Computed values

amorphous SiO2 with 4.1 OH/nm², reaction O-H* + Hf(MeCp)2Me(OMe) → O-Hf(MeCp)2(OMe)* + CH4 (Hf(MeCp)2Me(OMe) = methoxo(methyl)bis(methylcyclopentadienyl)hafnium) at a full inhibitor layer of trimethoxy(propyl)silane (bound by Si(nPr)(OMe)3 + H* → SiC5H13O2* + CH4O; 2.8 per nm²), less one molecule per cell,, 1.45 nm² supercell
functional: optB88-vdW//r2SCAN+rVV10
remark: not checked against measurements; an unconfirmed saddle; one patch of a glass that a learned potential made; the slab has a lower form
apparent barrier (transition state vs. separated reactants): -0.06 eV
ETS − EIS, with the adsorbed state as initial state (IS): 1.14 eV
TS energy on the inhibited surface relative to that on the uninhibited surface, each at its best site: 1.00 eV

amorphous Si3N4 with 4.3 NH2 and 4.3 NH per nm², carrying the product of N-H* + RuCp2 → N-Ru(C5H5)* + CpH, reaction Ru(C5H5)* + H2 → RuH(C5H5)* + H* (with that H on an atom that held the fragment), 1.16 nm² supercell
functional: optB88-vdW//r2SCAN+rVV10
remark: not checked against measurements; its edge-sharing tetrahedra may be unusually reactive; one patch of a glass that a learned potential made; the slab has a lower form
apparent barrier (transition state vs. separated reactants): 0.75 eV
energy of the adsorbed products relative to the separated reactants: -0.14 eV

clean (111) facet of Cu, reaction [C2HN3]H* + RuO4 → [C2HN3]ORuO2(OH)* at a full inhibitor layer of 1,2,4-triazole (bound by triazole → C2H2N3* + ½ H2; 5.4 per nm²), 1.48 nm² supercell
functional: r2SCAN+rVV10
remark: not checked against measurements; from a constrained structure, not a true saddle
apparent barrier (transition state vs. separated reactants): 0.77 eV
ETS − EIS, with the adsorbed state as initial state (IS): 1.26 eV

bare Ru(0001), reaction Hf(NMe2)4 → Hf(NMe2)3* + NMe2* (Hf(NMe2)4 = tetrakis(dimethylamido)hafnium) at a full inhibitor layer of C6H6 (bound by C6H6 → C6H6*; 2.5 per nm²), less one molecule per cell,, 1.57 nm² cell
functional: optB88-vdW//r2SCAN+rVV10
remark: not checked against measurements; the inhibitors move aside, over an unknown barrier
apparent barrier (transition state vs. separated reactants): -0.52 eV
ETS − EIS, with the adsorbed state as initial state (IS): 0.43 eV
TS energy on the inhibited surface relative to that on the uninhibited surface, each at its best site: 2.04 eV
energy of the adsorbed products relative to the separated reactants: -0.97 eV

clean (110) facet of W, reaction Hf(NMe2)4 → C8H23HfN4* + H* (by C-H scission; Hf(NMe2)4 = tetrakis(dimethylamido)hafnium) at a full inhibitor layer of trimethylamine (bound by NMe3 → C3H8N* + ½ H2; 3.4 per nm²), less one molecule per cell,, 1.48 nm² supercell
functional: r2SCAN+rVV10
remark: not checked against measurements
apparent barrier (transition state vs. separated reactants): -0.04 eV
ETS − EIS, with the adsorbed state as initial state (IS): 0.86 eV
TS energy on the inhibited surface relative to that on the uninhibited surface, each at its best site: 3.58 eV
energy of the adsorbed products relative to the separated reactants: -1.50 eV

a-SiCN:H (39 at.% H, Si36N22C28H54), reaction Si-N + H2O → Si-OH + H-N of one molecule with one Si-N bond, one bond selected for low product energy, r = 1.79 Å, CN(attacked Si) = 4 N, CN(leaving N) = 3 Si, angles to the bond at the leaving atom 112° and 127°
functional: r2SCAN on r2SCAN+rVV10 geometries
remark: barely checked against measurements; the glass is a bond-switching model; probably about 0.2 eV too low, to judge by coupled cluster on molecules
energy of the transition state with respect to the separated reactants (free molecule and glass): 2.40 eV
E_act with respect to the molecule's most favorable state next to the bond: 1.09 eV

clean (110) facet of Mo, reaction Mo(NtBu)2(NMe2)2 → Mo(NtBu)2(NMe2)* + NMe2* (Mo(NtBu)2(NMe2)2 = bis(tert-butylimido)bis(dimethylamido)molybdenum) at a full inhibitor layer of trimethoxy(propyl)silane (bound by Si(nPr)(OMe)3 → SiC5H13O2* + CH2O* + ½ H2; 2.0 per nm²), less one molecule per cell,, 1.54 nm² supercell
functional: optB88-vdW//r2SCAN+rVV10
remark: not checked against measurements; from a constrained structure, not a true saddle; the inhibitors move aside, over an unknown barrier; the top may be a constrained point on the way into the layer
apparent barrier (transition state vs. separated reactants): 1.05 eV
TS energy on the inhibited surface relative to that on the uninhibited surface, each at its best site: 5.07 eV

amorphous Al2O3 with 7.2 OH/nm², reaction O-H* + MoOCl4 → O-MoOCl3* + HCl at a full inhibitor layer of ethanol (bound by EtOH + OH* → C2H5O* + H2O; 5.4 per nm²), 1.11 nm² supercell
functional: rev-vdW-DF2//r2SCAN+rVV10
remark: not checked against measurements; an unconfirmed saddle; one patch of a glass that a learned potential made; the slab has a lower form
apparent barrier (transition state vs. separated reactants): 0.19 eV
ETS − EIS, with the adsorbed state as initial state (IS): 0.68 eV
TS energy on the inhibited surface relative to that on the uninhibited surface, each at its best site: 1.18 eV

amorphous HfO2 with 6.7 OH/nm², reaction Hf(NMe2)4 → HfC8H24N4(H)* (in which the surface's O-H bond parts, with what it took from the surface in brackets; Hf(NMe2)4 = tetrakis(dimethylamido)hafnium) at a full inhibitor layer of ethanol (bound by EtOH + OH* → C2H5O* + H2O; 5.9 per nm²), 1.19 nm² supercell
functional: r2SCAN+rVV10
remark: not checked against measurements; one patch of a glass that a learned potential made
apparent barrier (transition state vs. separated reactants): 1.40 eV
ETS − EIS, with the adsorbed state as initial state (IS): 2.24 eV
TS energy on the inhibited surface relative to that on the uninhibited surface, each at its best site: 3.85 eV